Computed values

We ran r2SCAN on the (101) surface of TiNb (P4/nmm) (11.6 Å film) and found that its surface energy is 2.20 J/m².
When the (100) face of NiZn13 (#12) (slab thickness = 10.4 Å) is calculated with HISS (remark: doubtful: it includes the strain energy of another functional's geometry), the surface energy is 0.96 J/m².
We ran r2SCAN on the (110) surface of Zn3Al (P4/mmm) (11.8 Å film) and found that its surface energy is 1.06 J/m².
When the (110) face of Ti3Co2Al (#123) (slab thickness = 4.0 Å) is calculated with MACE-MPA-0 (machine-learned potential), the surface energy is 1.68 J/m².
When the (100) face of YCuO3 (#62) (slab thickness = 12.4 Å) is calculated with HSE12 (remark: doubtful: it includes the strain energy of another functional's geometry), the surface energy is 1.05 J/m².
When the (11-20) face of TiVC2 (#194) (slab thickness = 7.4 Å) is calculated with WC (remark: doubtful: it includes the strain energy of another functional's geometry), the surface energy is 3.49 J/m².
We ran vdW-DF-C09 on the (10-10) face of ScZr3Ru4 (#166) (slab thickness = 3.9 Å) (remark: doubtful: it includes the strain energy of another functional's geometry) and found that its surface energy is 2.82 J/m².
We ran HISS on the (100) face of Mg4Ag3 (#139) (slab thickness = 5.0 Å) (remark: doubtful: it includes the strain energy of another functional's geometry) and found that its surface energy is 1.01 J/m².
When the (11-20) surface of InAu2Sb (R-3m) (10.4 Å film) is calculated with PET-MAD-S 1.6 (machine-learned potential), the surface energy is 0.61 J/m².
We ran PBEsol on the (110) face of Sc2FePt (#123) (slab thickness = 9.0 Å) and found that its surface energy is 1.82 J/m².
We ran r2SCAN on the (110) face of Mn2CoZn (#216) (slab thickness = 4.0 Å) (remark: doubtful: it includes the strain energy of another functional's geometry) and found that its surface energy is 1.20 J/m².
When the (110) face of ScZr5Zn4 (#123) (slab thickness = 9.2 Å) is calculated with r2SCAN, the surface energy is 1.63 J/m².
We ran LDA on the (110) face of YScCu2 (#123) (slab thickness = 4.7 Å) (remark: doubtful: it includes the strain energy of another functional's geometry) and found that its surface energy is 1.51 J/m².
We ran PBEsol on the (100) face of NdZnAsO (#129) (slab thickness = 4.0 Å) and found that its surface energy is 0.80 J/m².
We ran PBEsol on the (11-20) surface of La3Pd2Ag (R-3c) (3.8 Å film) (remark: doubtful: the cell's symmetry or starting geometry may have kept it from a lower structure) and found that its surface energy is 0.95 J/m².
When the (010) face of Ba2AgIn2 (#12) (slab thickness = 10.4 Å) is calculated with HISS (remark: doubtful: it includes the strain energy of another functional's geometry), the surface energy is 0.60 J/m².
We ran PET-OMat-S (machine-learned potential) on the (110) face of Ta8Co (#139) (slab thickness = 13.5 Å) and found that its surface energy is 2.44 J/m².
We ran TM on the (010) face of In4GaP4Sb (#44) (slab thickness = 8.4 Å) (remark: doubtful: it includes the strain energy of another functional's geometry) and found that its surface energy is 0.60 J/m².
When the (11-20) face of Mg4Pt2PdAg (#166) (slab thickness = 9.0 Å) is calculated with r2SCAN, the surface energy is 1.17 J/m².
When the (101) face of Cu2ZnI4 (#121) (slab thickness = 5.3 Å) is calculated with PET-MAD-S 1.6 (machine-learned potential), the surface energy is 0.13 J/m².
When the (100) face of SrO2 (#63) (slab thickness = 12.9 Å) is calculated with r2SCAN, the surface energy is 0.44 J/m².
As measured, CaO (Fm-3m) has a mean surface energy of 1.31 J/m² (296 K, total surface energy, heat of solution). When the (0001) surface of CaO (P63/mmc) (9.5 Å film) is calculated with r2SCAN-L (remark: doubtful: it includes the strain energy of another functional's geometry), the surface energy is 0.70 J/m².
When the (100) face of RbMgAgTe2 (#119) (slab thickness = 11.2 Å) is calculated with r2SCAN+SOC (remark: doubtful: it includes the strain energy of another functional's geometry), the surface energy is 0.44 J/m².
We ran r2SCAN on the (100) face of Mn5Al (#65) (slab thickness = 3.9 Å) (remark: doubtful: it includes the strain energy of another functional's geometry) and found that its surface energy is 2.76 J/m².